crystal	space group	theory	average nearest-neighbor distance at the 9-coordinate Ag site [Å]
AgAu3S2	No. 12	PBE	3.077